monoclinic (P21/c) ZrO2, clamped to the polar phase's (101) plane at -1% biaxial strain, in its own lowest orientation by r²SCAN+rVV10 (remark: the monoclinic phase is strongly distorted) => effective coordination number (ECN) of Zr 6.0, mean bond distance of Zr to its bonded neighbours 2.120 Å, effective coordination number (ECN) of O 3.1, mean bond distance of O to its bonded neighbours 2.124 Å